Computed values

| Formula | Space group | Case | Theory | Remark | Result |
|---|---|---|---|---|---|
| wurtzite GaN | P63mc | Al-F pair (Al_Ga–F_i), charge +1, Cs symmetry, local vibrational mode: the 7th highest of 7, in a phonon gap | r²SCAN | - | angle of the motion from the c axis (for the defect's Al) 80 degrees |
| 4H-SiC | - | S-O pair (S_C–O_i), 4H polytype, charge 0, Cs symmetry, local vibrational mode: the 2nd highest of 2, in a phonon gap | r²SCAN | the structure may be metastable in r2SCAN | angle of the motion from the c axis (for the defect's O) 90 degrees |